When LuAg2In [Fm-3m] is calculated with r2SCAN meta-GGA, the mass per unit volume is 10.40 g/cm3, the mean distance to the closest neighbouring atom is 2.971 Å, the unit-cell parameter a is 6.861 Å and the ⟨d_NN⟩ (Lu site, 8-fold coordination) is 2.971 Å.
We ran MACE-MPA-0 (machine-learned potential) on ordered TaSi0.5Ge1.5 [C2] and found that its volume is 15.8 Å³ per atom.
When MoPt2-type VPt2 (-0.75% (010) biaxial strain) is calculated with r²SCAN+SOC, the calculated E_gap is 0.00 eV.
When Na3Eu2BiS6 [C2/m] is calculated with HSE06 hybrid DFT, the formation energy from the elements is -1.38 eV/atom.
We ran GGA-PBEsol on KYPo2 [P6_3/mmc] and found that its formation energy from the elements is -1.13 eV/atom.
When Li3NbO4 [I4/mmm] (-0.75% biaxial strain in the (110) plane) is calculated with r²SCAN+D3(BJ)-ATM, the calculated smallest direct gap is 1.664 eV.
When cadmoselite (CdSe) (ε = -2.25% along [11-20], all other strain components zero) is calculated with optB86b-vdW, the calculated smallest direct gap is 0.462 eV. Experimentally, unstrained CdSe (P63mc) has a band gap of 1.7 eV (300 K).
We ran r2SCAN meta-GGA on Ti4HfC4 [I4/m] and found that its volume is 11.8 Å³ per atom.
We ran DD-RSH-CAM on MnTiF6 [Fm-3m] and found that its magnetic moment is 0.62 μB/atom.
We ran GGA-PBEsol on MgRuGe2O6 [C2/m] and found that its ⟨d_NN⟩ (Ge site, 5-fold coordination) is 1.926 Å.
We ran DFT-LDA on Sr3CaAu2Sb2 [P-4m2] and found that its volume is 27.3 Å³ per atom.
We ran MEAM (force field) on NiCu2 [I4/mmm] (uniaxial [110] strain of -1.6%) and found that its lowest q = 0 optical phonon frequency ν_opt (minus sign if imaginary) is 133.3 cm⁻¹.